First-principles data

Compound; Case; Theory; Remark; Result
polar o-phase (Pca21) HfO2 (010) film with 6 layers of metal ions and vacuum on both sides; polar axis c, 2×1 cell, bare, doped with 2 Y for Hf and 1 O vacancy per 53 Å² cell, dopants in the outermost cation layer at the face with the higher vacuum level before doping; r2SCAN on r2SCAN+rVV10 geometries; not checked against measurements; "dopant formation energy with bixbyite Y2O3 as source and monoclinic HfO2 as sink -0.133 eV per Y; doping-induced shift in the vacuum-level offset (high-E_vac side minus low-E_vac side, as assigned before doping) -1.80 eV"
substrate-free ZrO2 film 6 cation layers thick, cut parallel to the (001) plane of the antipolar Pbca crystal; 10.1 × 5.3 × 5.1 Å cell setting, bare surfaces, 2 Zr replaced by Y in the 2nd cation layer and 1 O removed from the slab per 53 Å² cell; r2SCAN+rVV10; not checked against measurements; "dopant formation energy with bixbyite Y2O3 as source and monoclinic ZrO2 as sink -0.165 eV per Y; ΔE_vac(doped) − ΔE_vac(undoped) with ΔE_vac taken as dopant-side face minus far face 1.09 eV"
substrate-free Hf0.5Zr0.5O2 film 6 cation layers thick, cut parallel to the (001) plane of the antipolar Pbca crystal; indexed to a 10.0 × 5.2 × 5.1 Å unit cell, Hf and Zr on alternate planes, unpassivated slab, 2 Y in place of Hf and 1 missing O per 53 Å² in-plane cell, dopants in the innermost layers; r2SCAN+rVV10; "not checked against measurements; includes a rearrangement of a face"; "dopant formation energy with bixbyite Y2O3 as source and monoclinic HfO2 as sink 0.344 eV per Y; absolute change on doping in the vacuum-level difference between the two faces 0.50 eV"